Computed values

With r2SCAN ΔSCF on r2SCAN+rVV10 geometries, we obtain for a surface Mo atom (bonded to O and 10 Mo, and to 2 C of the adsorbate; 1.1 Å below the adsorbate-free surface's top heavy atom; one of 2 alike) beside intact adsorbed 3-hexyne on half-monolayer (2×1) phase of O in triply coordinated sites on Mo(110) (adsorbed at an areal density of 0.89/nm²) (remark: its lab check passed, but had no case like this; a bond of the surface opens) a core-level Mo 3d5/2 binding energy (from the Fermi level, calibrated to one measured line) of 228.20 eV, a core-level Mo 3d5/2 binding-energy shift (relative to the substrate's own line) of 0.31 eV, an initial-state part of the Mo 3d5/2 shift (relative to the substrate's own line) of 0.38 eV and a final-state (screening) part of the Mo 3d5/2 shift (relative to the substrate's own line) of -0.07 eV.